Computed values

compound  case  functional  remark  energy relative to the average O site, charge +1 [eV]
interstitial hydrogen in amorphous indium–gallium–tin–zinc oxide, In:Ga:Sn:Zn = 2:1:1:2  mean over O sites coordinated by 3 In and 1 Sn  r²SCAN  a learned potential made the glass; not checked against measurements  0.45